DFT results

We ran DFT (r2SCAN) on Mo3Co2N [P4132] and found that its maximum on-site magnetic moment is 1.65 μB, its magnetization is 0.48 T, its magnitude of the spin polarization at the Fermi level is 53 % and its energy advantage of parallel spin alignment over the best alternative arrangement is 24 meV per magnetic atom.

When NaRbTe₅ [Cm, No. 8] is calculated with r2SCAN+rVV10, the degree of flatness of the equilibrium particle shape is 1.06.